Crystal, Space group, Functional, Formation energy [eV per atom]
tetragonal Co3Ga2, P4/mmm, DFT (PBEsol), -0.24